* hexagonal Os (P6₃/mmc, #194), N bound to a monovacancy, vacancies in thermal equilibrium, NH₃ and H₂ partial pressures of 1 bar each, neglecting compound formation: RPBE on rescaled r2SCAN geometries (remark: not checked against measurements) log10 of the solubility in N atoms per host atom (100 °C) -66.3, log10 of the solubility in N atoms per host atom (400 °C) -36.0, log10 of the solubility in N atoms per host atom (800 °C) -21.8